First-principles data

Crystal, Symmetry, System, Method, Remark, Result
NH-terminated TiN(111) (1 ML of NH on the sites of the next N layer), -, "F atom (in F4S, which has no bond to the surface; bonded to S; accepting an H bond from N; one of 2 alike) of reacted SF6 (split into F4S (with no bond to the surface) and 2 × F (on Ti)), coverage 1.08 × 10¹⁴ cm⁻²", RPBE ΔSCF on r²SCAN+rVV10 geometries, "not checked against measurements; an idealized termination; other products may be lower; a charge-transfer final state, so the main line may lie higher", "BE(F 1s) + Φ(adsorbate-free surface) − BE(F 1s, F bonded to S in SF6 gas) -6.96 eV"
zinc-blende gallium monophosphide, "F-43m, #216", "vacant phosphorus site paired with substitutional selenium on the phosphorus site, minimum-energy geometry along the jump path", r²SCAN, a rival form or path lies close; not checked against measurements, "lowest eigenvalue of the elastic dipole tensor in charge state -2, with the Fermi level at the VBM (positive for lattice expansion) -10.7 eV; P2 (principal elastic dipole components ordered P1 ≤ P2 ≤ P3, positive = expansive), q = -2, EF = E_VBM 4.3 eV; P_max(q = -2, EF = E_VBM), largest eigenvalue of the elastic dipole tensor (positive = expansion) 4.5 eV"
a-Al2O3-coated MoS2 monolayer, -, S atom (bonded to 3 Mo at 2.36 to 2.37 Å; 3.2 Å from the defect's centre; 1.5 Å into the monolayer MoS2 from the other interface) at an S vacancy (charge -1; spin moment 1 μB; 1.6 Å into the monolayer MoS2 from the interface) in a stack, r²SCAN ΔSCF on HSE06+D3(BJ) geometries, atoms' shifts narrowly missed their lab check; one small model of the interface; the mean of any spin-split line, S 2p BE shift with respect to the mean line of pristine 1L MoS2 -0.49 eV
clean Mo(110) surface, -, "band of the antisymmetric W-F stretch of F bonded to Mo and W (the higher in wavenumber of 2 such; one mode per cell) at the reacting site before the step WF4* → WF3* + F* (earlier: WF6 dissociates at its bond to F, then the fragment gives F to the face), 1.1 nm² per periodic cell", r²SCAN+rVV10, such values missed their lab check in r2SCAN+rVV10, vibrational frequency in the harmonic approximation 528 1/cm